Calculated properties

* perovskite SrZrO3 with 6 Hf for Zr in 8 formula units, one quasi-random cell, stress-free: r2SCAN+rVV10 (remark: not checked against measurements) formation energy relative to 0.25 perovskite SrZrO$_3$ + 0.75 perovskite SrHfO$_3$ 1.3 meV per formula unit